NbSnS2Se2 (P-3m1), V substituting for Sn, 1 in 4 by r2SCAN+rVV10 -> substitution energy -1.32 eV
orthorhombic Nb1 Sn1 Ti2 (110) (Ama2, No. 40), 8.5 Å thick film by DFT (r2SCAN) -> density of states within about 0.2 eV of the Fermi level 1.215 states/eV per atom
monoclinic As1 Ga3 In1 Sb3 (Cm, No. 8), neutral V_Sb (next to 5 Ga and 2 Sb), periodic cell with 32 atoms by DFT-PBEsol -> density of states within about 0.4 eV of the Fermi level 0.410 states/eV per atom
tetragonal Ni1 Pt4 V5 (101) (P4/mmm, No. 123), 5.3 Å thick film by PET-OMat-S (machine-learned potential) -> surface energy 2.26 J/m2
orthorhombic Ge1 Ni5 (Cmmm, No. 65) by HISS (remark: doubtful: the cells may be in different spin or electronic states, so their differences needn't come from the stated change) -> density of states within about 0.2 eV of the Fermi level 0.243 states/eV per atom, spin polarisation near the Fermi level -0.30 %, largest spin moment on one atom 0.890 μB
tetragonal Al2 Cu1 Ga1 Ir1 Ni1 (I4mm, No. 107) by DFT (r2SCAN) -> density of states within about 0.4 eV of the Fermi level 0.268 states/eV per atom, energy of mixing from IrNiCuAl3 and IrNiCuGa3 in the P4mm structure 22.66 meV/atom
orthorhombic Pb4 Se3 Te1 (Cmmm, No. 65) by DFT (r2SCAN) -> calculated widest gap near the Fermi level 0.538 eV, calculated gap between filled and empty levels 0.538 eV
orthorhombic Be2 Hg2 S1 Te3 (Pmm2, No. 25), vanadium replacing beryllium (next to 4 Te), substituted fraction x = 1/8 by DFT (r2SCAN) -> net spin moment of the cell 2.998 μB, largest spin moment on one atom 2.588 μB
La1 Mg8, (110) film, ≈14-Å-thick layer, film plane {100} in the underlying cubic frame, outermost Mg exchanged for In by BEEF-vdW -> work function 4.21 eV
TiNbZn6 (P4/mmm) by DFT (r2SCAN) -> volume 14.7 Å³/atom
monoclinic manganese carbonate (P2/c, No. 13), neutral V_Mn, periodic cell with 40 atoms by LC-ωPBE (remark: not the ground state; doubtful) -> calculated widest gap near the Fermi level 5.165 eV
tetragonal Al3 Cu2 Rh1 (P4/mmm, No. 123), Ge_Al (next to 6 Al, 4 Cu and 4 Rh), substituted fraction x = 1/12 by DFT-PBEsol -> substitution energy 1.34 eV
rhombohedral silver indium selenide (R-3m, No. 166), vanadium replacing silver, substituted fraction x = 1/7 by DFT (r2SCAN) -> lattice constant a 3.970 Å, lattice constant c 19.70 Å, mean distance from the doped site to its 6 nearest neighbours 2.725 Å, change in volume per atom -0.684 %
HfSSe (C2/m), sheet, 3 layers by rVV10 -> electron affinity 5.26 eV
Hf2ZrNbS8 (P3m1), Br substituting for S (site 1 of 8), 1 in 32 by HISS -> density of states within about 0.4 eV of the Fermi level 0.243 states/eV per atom
trigonal C1 N3 Nb8 (P-3m1, No. 164), O_N (site 2 of 2), substituted fraction x = 1/12 by DFT (r2SCAN) -> density of states within about 0.4 eV of the Fermi level 0.433 states/eV per atom